Calculated properties

compound & case & functional & shortest Ru–Mo interatomic distance [angstrom] & Bader charge on the ruthenium solute [e] & additional expansion perpendicular to the boundary plane vs. the clean boundary [angstrom] \\
\hline
Ru at the Σ9 (221)[1$\bar{1}$0] symmetric tilt boundary in body-centred cubic Mo & on Mo sites, solute coverage 1.12 atoms/nm² & r²SCAN & 2.40 & -0.98 & -0.02 \\